DFT results

With r2SCAN+rVV10, we obtain for SnSb7 in Pm, No. 6 a 5s orbital population per Sn atom (occupied states) of 1.6, a normalized first moment of the occupied Sn 5s projected density of states about E_F of -6.80 eV, a 5p orbital population per Sn atom (occupied states) of 2.4, a normalized first moment of the occupied Sn 5p projected density of states about E_F of -3.15 eV, a 5s orbital population per Sb atom (occupied states) of 1.8 and a normalized first moment of the occupied Sb 5s projected density of states about E_F of -9.23 eV.